Calculated properties

Formula  Case  Theory  Remark  Result
rutile TiO2  Ga_Ti–Ga_Ti center, charge -2, atom: Ti with 6 O at 1.85 to 2.09 Å, 3.5 Å from the defect  r²SCAN ΔSCF  such values missed their lab check, which had only other elements  core-level Ti 2p binding-energy shift (relative to the perfect crystal) -0.11 eV; initial-state part of the Ti 2p shift (relative to the perfect crystal) -0.20 eV; final-state (screening) part of the Ti 2p shift (relative to the perfect crystal) 0.09 eV
TiN(001)/a-Al2O3/TiN(001) (+5.2 O/nm²)  Ti atom (bonded to 5 N at 1.93 to 2.14 Å; 2.3 Å from the defect's centre; 0.3 Å into the electrode from the electrode's outer plane) at an O vacancy (2.1 Å into the amorphous Al2O3 from the electrode's outer plane) in a stack  r²SCAN ΔSCF  atoms' shifts narrowly missed their lab check; one small model of the interface; the stack has a lower, rebuilt form  core-level Ti 2p binding-energy shift (relative to the same atom without the defect) -0.76 eV